Simulation summary

Task: estimate the r2SCAN meta-GGA result for the (110) surface of tetragonal La2 Sc1 Zn1 (P4mm) (10.0 Å thick).
Answer: DOS near E$_{F}$ (about ±0.2 eV) 1.137 states/eV per atom

Q: What does SG4 give for an isolated sheet of monoclinic I1 Rh1 Se1 (P2$_{1}$/m) (1-layer)?
A: The EA is 3.98 eV.

Q: What does HSE06 hybrid DFT give for C$_\text{As}$ in monoclinic As1 Cd2 Ge2 P3 (C2) (1-in-4 replacement)?
A: The computed largest E$_{g}$ near the Fermi energy is 1.420 eV and the computed occupied-unoccupied gap is 0.000 eV.

Q: What does GGA-PBEsol give for Ni$_\text{Li}$ in tetragonal As1 Cu1 Li2 S4 (I$\bar{4}$2m) (1-in-8 replacement)?
A: The total spin magnetic moment of the cell is 1 μB and the maximum spin magnetic moment on a single atom is 0.539 μB.